DFT results

Formula  Symmetry  Functional  Result
PHF<sub>2</sub>  P2<sub>1</sub>2<sub>1</sub>2<sub>1</sub>  r²SCAN+rVV10 shifted to the HSE06 gap  refractive index n (λ → ∞) 1.71; high-frequency dielectric constant ε<sub>∞</sub> 2.91; 589 nm refractive index 1.75; birefringence Δn at long wavelengths 0.248; birefringence at 589 nm 0.310; V<sub>d</sub> 21
V<sub>2</sub>O<sub>3</sub>(OH)<sub>3</sub>  P-1  r²SCAN+U shifted to the HSE06 gap  refractive index n (λ → ∞) 2.16; high-frequency dielectric constant ε<sub>∞</sub> 4.67; 589 nm refractive index 1.77; birefringence Δn at long wavelengths 0.326; birefringence at 589 nm 0.721; photon energy hν at the 1 per micron onset of direct absorption 1.50 eV
LiCdNbO<sub>4</sub>  Cmcm  r²SCAN shifted to the HSE06 gap  refractive index n (λ → ∞) 1.93; high-frequency dielectric constant ε<sub>∞</sub> 3.72; 589 nm refractive index 1.97; birefringence Δn at long wavelengths 0.057; birefringence at 589 nm 0.059; V<sub>d</sub> 37
Nd<sub>4</sub>GaSbS<sub>9</sub>  Aea2  r²SCAN shifted to the HSE06 gap  refractive index n (λ → ∞) 2.63; high-frequency dielectric constant ε<sub>∞</sub> 6.90; 589 nm refractive index 2.82; birefringence Δn at long wavelengths 0.124; birefringence at 589 nm 0.166; V<sub>d</sub> 10
Na<sub>2</sub>(OH)Cl  P2<sub>1</sub>/m  r²SCAN shifted to the HSE06 gap  refractive index n (λ → ∞) 1.53; high-frequency dielectric constant ε<sub>∞</sub> 2.35; 589 nm refractive index 1.55; birefringence Δn at long wavelengths 0.022; birefringence at 589 nm 0.022; V<sub>d</sub> 49
Zn<sub>3</sub>AsI<sub>2</sub>Cl  Pm  r²SCAN+rVV10 shifted to the HSE06 gap  refractive index n (λ → ∞) 2.29; high-frequency dielectric constant ε<sub>∞</sub> 5.24; 589 nm refractive index 2.46; birefringence Δn at long wavelengths 0.075; birefringence at 589 nm 0.137; photon energy hν at the 1 per micron onset of direct absorption 2.40 eV
CdZrCl<sub>6</sub>  P-31m  r²SCAN+rVV10 shifted to the HSE06 gap  refractive index n (λ → ∞) 1.86; high-frequency dielectric constant ε<sub>∞</sub> 3.46; 589 nm refractive index 1.91; birefringence Δn at long wavelengths 0.082; birefringence at 589 nm 0.089; V<sub>d</sub> 25
CsBa<sub>2</sub>I<sub>5</sub>  Immm  r²SCAN+rVV10 shifted to the HSE06 gap  refractive index n (λ → ∞) 1.88; high-frequency dielectric constant ε<sub>∞</sub> 3.54; 589 nm refractive index 1.93; birefringence Δn at long wavelengths 0.042; birefringence at 589 nm 0.049; V<sub>d</sub> 24